DFT results

baddeleyite-type HfO2, cobalt replacing hafnium (Co_Hf), N↑ − N↓ equivalent to 4 μB at q = -1 and 3 μB at q = -2 | HISS (remark: such values missed their lab check) | E(q = -1, Req of q = -2) − E(q = -1, Req of q = -1): 1.05 eV | Huang–Rhys factor on the q = -1 potential energy surface, starting from the q = -2 structure: 22 | effective phonon energy ħΩ in charge state -1, along the -1/-2 configuration coordinate: 42 meV | E(q = -2, Req of q = -1) − E(q = -2, Req of q = -2): 1.10 eV | Huang–Rhys factor on the q = -2 potential energy surface, starting from the q = -1 structure: 24 | effective phonon energy ħΩ in charge state -2, along the -1/-2 configuration coordinate: 40 meV
4H-SiC, titanium interstitial defect (Ti_i), N↑ − N↓ equivalent to 1 μB at q = +3 and 2 μB at q = +2 | HISS (remark: such values missed their lab check) | E(q = +3, Req of q = +2) − E(q = +3, Req of q = +3): 0.42 eV | Huang–Rhys factor on the q = +3 potential energy surface, starting from the q = +2 structure: 7.6 | effective phonon energy ħΩ in charge state +3, along the +3/+2 configuration coordinate: 49 meV | E(q = +2, Req of q = +3) − E(q = +2, Req of q = +2): 0.50 eV | Huang–Rhys factor on the q = +2 potential energy surface, starting from the q = +3 structure: 8.4 | effective phonon energy ħΩ in charge state +2, along the +3/+2 configuration coordinate: 54 meV
alpha-GaN, vacant nitrogen site complexed with cadmium replacing gallium (Va_N–Cd_Ga), N↑ − N↓ equivalent to 0 μB at q = +2 and 1 μB at q = +1 | HISS (remark: one charge is never the lowest (negative U); such values missed their lab check) | E(q = +2, Req of q = +1) − E(q = +2, Req of q = +2): 0.89 eV | Huang–Rhys factor on the q = +2 potential energy surface, starting from the q = +1 structure: 45 | effective phonon energy ħΩ in charge state +2, along the +2/+1 configuration coordinate: 17 meV | E(q = +1, Req of q = +2) − E(q = +1, Req of q = +1): 0.99 eV | Huang–Rhys factor on the q = +1 potential energy surface, starting from the q = +2 structure: 45 | effective phonon energy ħΩ in charge state +1, along the +2/+1 configuration coordinate: 19 meV
β-Si3N4, oxygen interstitial defect (O_i), spin magnetic moments of 1 and 0 μB in charge states +1 and 0, respectively, metastable in charge state 0 | r2SCAN (remark: from an extrapolated curve; such values missed their lab check) | E(q = +1, Req of q = 0) − E(q = +1, Req of q = +1): 0.76 eV | Huang–Rhys factor on the q = +1 potential energy surface, starting from the q = 0 structure: 11
InGaZnO4 (P2/m), vacant oxygen site complexed with silicon replacing gallium (Va_O–Si_Ga), ordered-cation cell, O site, neighbours 1 Ga + 3 In, d_avg = 2.15 Å, M = 1 μB (q = +2), M = 0 μB (q = +1), metastable at q = +1 | HSE06 (remark: one charge is never the lowest (negative U); the pair isn't bound at some charges; such values missed their lab check) | E(q = +2, Req of q = +1) − E(q = +2, Req of q = +2): 0.95 eV | Huang–Rhys factor on the q = +2 potential energy surface, starting from the q = +1 structure: 44 | effective phonon energy ħΩ in charge state +2, along the +2/+1 configuration coordinate: 17 meV | effective phonon energy ħΩ in charge state +1, along the +2/+1 configuration coordinate: 19 meV | free-to-bound emission linewidth at 0 K (hole capture in charge state +1): 0.44 eV
monoclinic ZrO2, rhodium replacing zirconium (Rh_Zr), N↑ − N↓ equivalent to 1 μB at q = -2 and 0 μB at q = -3 | HSE06 (remark: one charge is never the lowest (negative U); such values missed their lab check) | E(q = -2, Req of q = -3) − E(q = -2, Req of q = -2): 0.91 eV | Huang–Rhys factor on the q = -2 potential energy surface, starting from the q = -3 structure: 24 | effective phonon energy ħΩ in charge state -2, along the -2/-3 configuration coordinate: 31 meV | E(q = -3, Req of q = -2) − E(q = -3, Req of q = -3): 0.88 eV | Huang–Rhys factor on the q = -3 potential energy surface, starting from the q = -2 structure: 23 | effective phonon energy ħΩ in charge state -3, along the -2/-3 configuration coordinate: 31 meV
w-AlN, vacant aluminum site (Va_Al), N↑ − N↓ equivalent to 2 μB at q = -1 and 1 μB at q = -2 | DD-r2SCAN (remark: such values missed their lab check) | E(q = -1, Req of q = -2) − E(q = -1, Req of q = -1): 0.79 eV | Huang–Rhys factor on the q = -1 potential energy surface, starting from the q = -2 structure: 12 | effective phonon energy ħΩ in charge state -1, along the -1/-2 configuration coordinate: 57 meV | E(q = -2, Req of q = -1) − E(q = -2, Req of q = -2): 0.83 eV | Huang–Rhys factor on the q = -2 potential energy surface, starting from the q = -1 structure: 12 | effective phonon energy ħΩ in charge state -2, along the -1/-2 configuration coordinate: 61 meV
alpha-quartz SiO2 (P3221), interstitial Ag, net spin 1 μB at charge 0 and 0 μB at charge -1, in a metastable form at charge 0 | r2SCAN (remark: one charge is never the lowest (negative U); such values missed their lab check) | E(q = 0, Req of q = -1) − E(q = 0, Req of q = 0): 1.02 eV | Huang–Rhys factor on the q = 0 potential energy surface, starting from the q = -1 structure: 24 | effective phonon energy ħΩ in charge state 0, along the 0/-1 configuration coordinate: 32 meV | E(q = -1, Req of q = 0) − E(q = -1, Req of q = -1): 1.11 eV | Huang–Rhys factor on the q = -1 potential energy surface, starting from the q = 0 structure: 25 | effective phonon energy ħΩ in charge state -1, along the 0/-1 configuration coordinate: 36 meV